Simulation summary

monoclinic LiMg₂ScS₄ (P2/m, No. 10) by r²SCAN -> average electron effective mass 0.69 m_e
trigonal Ac₃Cu₂GaO₉ (P3̄m1, No. 164) by r²SCAN -> electron effective mass in the ab plane 0.52 m_e, electron effective mass along the c axis 0.60 m_e
hexagonal Pd₆In₂As (P6̄2m, No. 189) by r²SCAN -> imaginary part of the interband dielectric function at 0.5 eV 48, imaginary part of the interband dielectric function at 0.75 eV 31, imaginary part of the interband dielectric function at 1 eV 18, imaginary part of the interband dielectric function at 1.25 eV 16, imaginary part of the interband dielectric function at 1.5 eV 20, imaginary part of the interband dielectric function at 2 eV 25
Mg3BeAl8O16 (P63mc) by HSE06 -> calculated smallest direct gap 7.27 eV, calculated band-gap energy (incl. SOC) 7.26 eV
Ba2YInO5 (Cmc21) by r²SCAN -> per-atom electron population of the occupied Ba(5p) states 5.9, DOS-weighted average of E − E_VBM over occupied Ba 5p states -10.44 eV, per-atom electron population of the occupied Y(4d) states 1.3, DOS-weighted average of E − E_VBM over occupied Y 4d states -1.72 eV, per-atom electron population of the occupied In(5s) states 0.6, DOS-weighted average of E − E_VBM over occupied In 5s states -4.45 eV
tetragonal Nb₂Co₂AlSb (I4̄2d, No. 122) by r²SCAN -> ∂E_g/∂p -0.5 meV/GPa, calculated hydrostatic deformation potential of the gap (dE_g/dlnV) 0.09 eV, calculated volume deformation potential of the minimum direct band gap 0.05 eV, bulk modulus under hydrostatic loading 173 GPa
tetragonal La₂MnCu₃Ge₄ (P4̄m2, No. 115) by r²SCAN -> ΔH_f -0.58 eV atom⁻¹
maricite sodium manganese(II) phosphate by r2SCAN+U -> electron effective mass along the c axis 0.49 m_e, electron m* (∥ a) 0.50 m_e, b-axis electron effective mass 0.52 m_e
tetragonal LiYAsH (P4/nmm, No. 129) by r2SCAN shifted to the HSE06 gap -> n_∞ 3.31, ε_∞ 11.0, n(589 nm) 4.93, zero-frequency electronic birefringence Δn(0) 0.076, optical birefringence at 589 nm 1.621, photon energy hν at the 1 per micron onset of direct absorption 1.27 eV
tetragonal C₄H₈Br₄Si (P4̄2₁c, No. 114) by r2SCAN+rVV10 -> average Bader volume of Si 4.4 Å^3, average Bader volume of C 12.6 Å^3, average Bader volume of H 5.9 Å^3, average Bader volume of Br 36.5 Å^3
PbAl2Cl8 (C2/c) by r2SCAN+rVV10 -> average electron effective mass 2.70 m_e
hexagonal Mg₃NiPt₂In₃ (P6̄2m, No. 189) by r²SCAN -> calculated band-gap energy (incl. SOC) 0.00 eV